Computed values

We ran ωB97M-V//ωB97X-D3(BJ) on the gas-phase dissociative electron attachment e⁻ + Y(NEtMe)2(OH) → Y(NEtMe)2 + OH⁻ (remark: not checked against measurements) and found that its thermodynamic threshold energy at 0 K is 3.78 eV.
When the gas-phase dissociative ionization e⁻ + Sn(iPr)(NMe2)3 → Sn(iPr)(NMe2)2 + NMe2⁺ (rearranged) + 2 e⁻ is calculated with PBE0-D3(BJ)//ωB97X-D3(BJ) (remark: not checked against measurements), the thermodynamic threshold energy at 0 K is 8.21 eV.
When the gas-phase dissociative ionization e⁻ + Mo(NtBu)(NMe2) → Mo(NtBu) + NMe2⁺ (rearranged) + 2 e⁻ is calculated with PBE0-D3(BJ)//ωB97X-D3(BJ) (remark: not checked against measurements; a ground state's spin is unsure), the thermodynamic threshold energy at 0 K is 9.60 eV.
We ran ωB97M-V//ωB97X-D3(BJ) on the gas-phase dissociative ionization e⁻ + Pt(CO)2(py) → Pt(CO)(py)⁺ + CO + 2 e⁻ (py: pyridine) (remark: not checked against measurements; far from the other functionals) and found that its thermodynamic threshold energy at 0 K is 7.80 eV.
We ran CCSD(T)//ωB97X-D3(BJ) on the Br-loss channel forming SF5⁻ in DEA to gaseous SF5Br (remark: not checked against measurements) and found that its thermodynamic threshold energy at 0 K is -2.10 eV.
We ran B2GP-PLYP-D3(BJ)//ωB97X-D3(BJ) on the gas-phase dissociative ionization e⁻ + Cu(nacnac)(CNMe) → Cu(CNMe) + nacnac⁺ (rearranged) + 2 e⁻ (CNMe: methyl isocyanide, nacnac: N,N'-dimethyl-2,4-pentanediiminato) (remark: not checked against measurements) and found that its thermodynamic threshold energy at 0 K is 8.94 eV.
We ran B2GP-PLYP-D3(BJ)//ωB97X-D3(BJ) on the electron-induced heterolytic dissociation Fe(CO)4(PF3) → Fe(CO)3(PF3)⁻ + CO⁺ in the gas phase (remark: not checked against measurements; the double hybrid and the other functionals disagree; spin-contaminated) and found that its thermodynamic threshold energy at 0 K is 14.92 eV.
When the gas-phase dissociative ionization e⁻ + Rh(Me-amd) → Rh⁺ + Me-amd + 2 e⁻ (Me-amd: N,N'-dimethylacetamidinato) is calculated with CCSD(T)//ωB97X-D3(BJ) (remark: not checked against measurements; a large triples correction; a ground state's spin is unsure; spin-contaminated; an atom's spin-orbit lowering may be too small), the thermodynamic threshold energy at 0 K is 10.47 eV.
When the SbCl2⁺ + tBu + 2 e⁻ dissociative-ionization channel of e⁻ + Sb(tBu)Cl2 in the gas phase is calculated with r2SCAN-D4//ωB97X-D3(BJ) (remark: not checked against measurements), the thermodynamic threshold energy at 0 K is 10.29 eV.
We ran PBE0-D3(BJ)//ωB97X-D3(BJ) on the gas-phase ion-pair formation e⁻ + BCl(NMe2) → BCl⁻ + NMe2⁺ (rearranged) + e⁻ (remark: not checked against measurements) and found that its thermodynamic threshold energy at 0 K is 9.66 eV.
We ran r2SCAN-D4//ωB97X-D3(BJ) on the gas-phase ion-pair formation e⁻ + ScEt2(OH) → ScEt2⁺ (rearranged) + OH⁻ + e⁻ (remark: not checked against measurements) and found that its thermodynamic threshold energy at 0 K is 9.14 eV.
When the gas-phase dissociative electron attachment e⁻ + Ge(Me-amd)2 → Ge(Me-amd)⁻ (rearranged) + Me-amd (Me-amd: N,N'-dimethylacetamidinato) is calculated with r2SCAN-D4//ωB97X-D3(BJ) (remark: not checked against measurements), the thermodynamic threshold energy at 0 K is 2.78 eV.
When the gas-phase dissociative electron attachment e⁻ + MnCp(CO)2(NCMe) → MnCp(CO)(NCMe)⁻ (rearranged) + CO (NCMe: acetonitrile) is calculated with PBE0-D3(BJ)//ωB97X-D3(BJ) (remark: not checked against measurements; the double hybrid and the other functionals disagree; a ground state's spin is unsure), the thermodynamic threshold energy at 0 K is 0.47 eV.
When the gas-phase dissociative ionization e⁻ + CoCl2(SMe2) → CoCl2⁺ + Me2S + 2 e⁻ is calculated with CCSD(T)//ωB97X-D3(BJ) (remark: not checked against measurements), the thermodynamic threshold energy at 0 K is 11.62 eV.
We ran r2SCAN-D4//ωB97X-D3(BJ) on the gas-phase dissociative ionization e⁻ + Cr(C2Me2)(CO)4 → Cr(CO)4⁺ + MeC≡CMe + 2 e⁻ (C2Me2: 2-butyne) (remark: not checked against measurements; a ground state's spin is unsure) and found that its thermodynamic threshold energy at 0 K is 9.88 eV.
We ran CCSD(T)//ωB97X-D3(BJ) on the gas-phase dissociative ionization e⁻ + Ge(NHMe)(NEtMe) → Ge(NEtMe)⁺ + NHMe + 2 e⁻ (remark: not checked against measurements) and found that its thermodynamic threshold energy at 0 K is 9.60 eV.
We ran B2GP-PLYP-D3(BJ)//ωB97X-D3(BJ) on the gas-phase ion-pair formation e⁻ + Fe(C2Me2)(CO)4 → Fe(C2Me2)(CO)3⁻ + CO⁺ + e⁻ (C2Me2: 2-butyne) (remark: not checked against measurements; the double hybrid and the other functionals disagree; spin-contaminated) and found that its thermodynamic threshold energy at 0 K is 14.98 eV.
When the gas-phase dissociative ionization e⁻ + InMe2(tBu) → InMe(tBu) + CH3⁺ + 2 e⁻ is calculated with CCSD(T)//ωB97X-D3(BJ) (remark: not checked against measurements), the thermodynamic threshold energy at 0 K is 12.45 eV.
When the gas-phase dissociative electron attachment e⁻ + AlCl2(iPr-amd) → AlCl(iPr-amd) + Cl⁻ (iPr-amd: N,N'-diisopropylacetamidinato) is calculated with r2SCAN-D4//ωB97X-D3(BJ) (remark: not checked against measurements), the thermodynamic threshold energy at 0 K is 1.72 eV.
We ran CCSD(T)//ωB97X-D3(BJ) on the gas-phase dissociative ionization e⁻ + CoCp(NH3) → Co(NH3)⁺ + Cp + 2 e⁻ (remark: not checked against measurements; some of this molecule's thresholds have a large triples correction) and found that its thermodynamic threshold energy at 0 K is 9.94 eV.
We ran B2GP-PLYP-D3(BJ)//ωB97X-D3(BJ) on the gas-phase dissociative electron attachment e⁻ + CrCp(NH2) → CrCp + NH2⁻ (remark: not checked against measurements) and found that its thermodynamic threshold energy at 0 K is 3.00 eV.
We ran ωB97M-V//ωB97X-D3(BJ) on the gas-phase dissociative ionization e⁻ + Sb(SiMe3)Cl2 → SbCl2⁺ + SiMe3 + 2 e⁻ (remark: not checked against measurements) and found that its thermodynamic threshold energy at 0 K is 10.94 eV.
When the gas-phase dissociative ionization e⁻ + W(vtms)(CO)4 → W(vtms)(CO)3⁺ + CO + 2 e⁻ (vtms: vinyltrimethylsilane) is calculated with PBE0-D3(BJ)//ωB97X-D3(BJ) (remark: not checked against measurements), the thermodynamic threshold energy at 0 K is 8.74 eV.
We ran ωB97M-V//ωB97X-D3(BJ) on the gas-phase dissociative ionization e⁻ + BMe2(CH2SiMe3) → BMe2⁺ + CH2SiMe3 + 2 e⁻ (remark: not checked against measurements) and found that its thermodynamic threshold energy at 0 K is 10.44 eV.
When the gas-phase ion-pair formation e⁻ + Hf(OMe)3(OSiMe3) → Hf(OMe)2(OSiMe3)⁺ (rearranged) + OCH3⁻ + e⁻ is calculated with PBE0-D3(BJ)//ωB97X-D3(BJ) (remark: not checked against measurements), the thermodynamic threshold energy at 0 K is 9.13 eV.
We ran PBE0-D3(BJ)//ωB97X-D3(BJ) on the gas-phase dissociative ionization e⁻ + W(CO)5(NMe3) → W(CO)4(NMe3) + CO⁺ + 2 e⁻ (remark: not checked against measurements) and found that its thermodynamic threshold energy at 0 K is 15.80 eV.
We ran r2SCAN-D4//ωB97X-D3(BJ) on the gas-phase dissociative ionization e⁻ + Pd(NH2)(acac) → Pd(acac) + NH2⁺ + 2 e⁻ (acac: acetylacetonato) (remark: not checked against measurements) and found that its thermodynamic threshold energy at 0 K is 13.43 eV.
When the Cl-loss channel forming WCl4(NiPr2)⁻ in DEA to gaseous WCl5(NiPr2) is calculated with ωB97M-V//ωB97X-D3(BJ) (remark: not checked against measurements; far from the other functionals), the thermodynamic threshold energy at 0 K is -1.21 eV.
When the gas-phase dissociative ionization of the YCl3–tetrahydrofuran complex to YCl3⁺, free neutral THF and 2 electrons (thf: tetrahydrofuran) is calculated with r2SCAN-D4//ωB97X-D3(BJ) (remark: not checked against measurements), the thermodynamic threshold energy at 0 K is 11.88 eV.
We ran r2SCAN-D4//ωB97X-D3(BJ) on the gas-phase dissociative ionization e⁻ + SeMe(tBu) → SeMe + tBu⁺ + 2 e⁻ (remark: not checked against measurements) and found that its thermodynamic threshold energy at 0 K is 8.99 eV.
We ran CCSD(T)//ωB97X-D3(BJ) on the gas-phase dissociative electron attachment e⁻ + GeMe3Et → GeMe3 + C2H5⁻ (remark: not checked against measurements) and found that its thermodynamic threshold energy at 0 K is 3.57 eV.
We ran B2GP-PLYP-D3(BJ)//ωB97X-D3(BJ) on the gas-phase dissociative electron attachment e⁻ + CrCp(CO)(NO) → Cr(CO)(NO)⁻ + Cp (remark: not checked against measurements; a ground state's spin is unsure) and found that its thermodynamic threshold energy at 0 K is 2.68 eV.